At the r2SCAN+rVV10 level, Ga(010)/monolayer BiOBr shows a change of vacuum level on adding the sheet of 0.058 eV.
At the r2SCAN+rVV10 level, Ir(110)/monolayer PtTe2 shows a change of vacuum level on adding the sheet of -0.355 eV.